{"formula": "ThY4N5", "sg": "No. 87", "xc": "r2SCAN", "bulk modulus B [GPa]": 172}
{"formula": "W3Ni2CdBa6O18", "sg": "No. 164", "xc": "r2SCAN", "bulk modulus B [GPa]": 140}
{"formula": "MgVSi2O6", "sg": "C2/c", "xc": "r2SCAN", "bulk modulus B [GPa]": 130}
{"formula": "LiAuAl", "sg": "F-43m", "xc": "r2SCAN", "bulk modulus B [GPa]": 68}
{"formula": "Be10Au5Rh7", "sg": "No. 166", "xc": "r2SCAN", "bulk modulus B [GPa]": 179}
{"formula": "P4S7", "sg": "No. 14", "xc": "r²SCAN+rVV10", "bulk modulus B [GPa]": 12}
{"formula": "TbLiP4O12", "sg": "No. 15", "xc": "r2SCAN", "bulk modulus B [GPa]": 61}
{"formula": "Sr9Tl5NaO12", "sg": "No. 157", "xc": "r²SCAN+rVV10", "bulk modulus B [GPa]": 48}
{"formula": "Sn3TiO5", "sg": "No. 26", "xc": "r2SCAN", "bulk modulus B [GPa]": 41}
{"formula": "Y3BO6", "sg": "No. 62", "xc": "r2SCAN", "bulk modulus B [GPa]": 143}
{"formula": "TiK3S3", "sg": "No. 64", "xc": "r2SCAN", "bulk modulus B [GPa]": 24}
{"formula": "Ti3S4", "sg": "P-3m1", "xc": "r²SCAN+rVV10", "bulk modulus B [GPa]": 59}
{"formula": "Al2Mg25O28", "sg": "No. 166", "xc": "r2SCAN", "bulk modulus B [GPa]": 164}
{"formula": "CuSi2O5", "sg": "No. 62", "xc": "r²SCAN+U+rVV10", "bulk modulus B [GPa]": 72}
{"formula": "Y2Sc2Zr3Ta4C8", "sg": "C2/m", "xc": "r2SCAN", "bulk modulus B [GPa]": 134}
{"formula": "Sc14K4S21", "sg": "No. 12", "xc": "r2SCAN", "bulk modulus B [GPa]": 54}